{"formula": "rhombohedral Si₄Ge₃Sn", "sg": "R3m, No. 160", "xc": "r2SCAN+SOC", "heat of formation [eV/atom]": 0.08}
{"formula": "orthorhombic Mn₃FeNi₂Al₆", "sg": "Cmmm, No. 65", "xc": "MACE-MPA-0 (machine-learned potential)", "heat of formation [eV/atom]": -0.42}